Simulation summary

## tetragonal SnPbF4
r2SCAN+rVV10 results
ρ_calc: 7.12 g/cc
energy relative to competing phases: -6 meV/atom
cohesive energy: 4.21 eV per atom
experimental value: density = 6.57 g/cm³ (tetragonal, X-ray density)

## monoclinic Cr2ScCsS5 (space group No. 12)
DFT (PBE) results
ρ_calc: 3.83 g/cc
energy relative to competing phases: 15 meV/atom
cohesive energy: 4.32 eV per atom

## monoclinic MoRhCl6 (space group No. 13)
r2SCAN+rVV10 results
ρ_calc: 3.78 g/cc
energy relative to competing phases: 4 meV/atom
cohesive energy: 3.56 eV per atom

## orthorhombic PdCs2Sb2 (space group No. 63)
DFT (PBE) results
ρ_calc: 4.97 g/cc
cohesive energy: 2.62 eV per atom